DFT results

According to DFT-r2SCAN, double perovskite NaLa2TaO6 has a mean Bader charge (Na) of 0.87 e, a mean Bader charge (La) of 2.16 e, a mean Bader charge (Ta) of 2.96 e and a mean Bader charge (O) of -1.36 e.
According to DFT-r2SCAN, Nd2Pd3Ge5 [Ibam] has an electrons per atom (filled shells, Ge 4p) of 2.7 and a band centre from the Fermi level (filled shells, Ge 4p) of -3.62 eV.
At the DFT-r2SCAN level, AgAl5S8 [F-43m] shows a shear modulus of 36.5 GPa, a Young's modulus of 96.6 GPa, a Poisson ratio of 0.32, a density of 3.20 g/cm³, a hydrostatic bulk modulus of 91.6 GPa and a universal anisotropy index of 1.4. When Ag0.5Al2.5S4 (alloy, spinel, Fd-3m) is measured, the density is 3.26 g/cm³ (X-ray density).
At the r2SCAN+U shifted to the HSE06 gap level, Co3Sb(PO4)4 [Pm] shows a calculated onset above band gap of 0.01 eV, an onset of direct absorption at 10 per μm of 2.08 eV, a direct absorption at 589 nm of 11 per μm and an efficiency of an ideal solar cell 0.5 μm thick by direct absorption of 17.5 %.
According to DFT-r2SCAN, CaNpP2 [R-3m] has a mean Bader basin volume (Ca) of 14.0 Å³, a mean Bader basin volume (Np) of 20.4 Å³ and a mean Bader basin volume (P) of 30.9 Å³.
According to DFT-r2SCAN, BaGa2B2O7 [Cmcm] has a mean Bader charge (Ba) of 1.67 e, a mean Bader charge (Ga) of 1.97 e, a mean Bader charge (B) of 2.42 e and a mean Bader charge (O) of -1.49 e.
At the r2SCAN+rVV10 level, RbSr2USe5 [Immm] shows an energy above hull of 87 meV/atom, a cohesive energy of 4.48 eV/atom, a density of 4.94 g/cm³ and a formation energy with spin-orbit coupling of -1.796 eV/atom.
According to r2SCAN+U, Cu3Ni(OH)6Br2 [R-3m] has an electrons per atom (filled shells, H 1s) of 0.3, a band centre from the valence band top (filled shells, H 1s) of -6.14 eV, an electrons per atom (filled shells, Br 4p) of 5.6 and a band centre from the valence band top (filled shells, Br 4p) of -1.26 eV.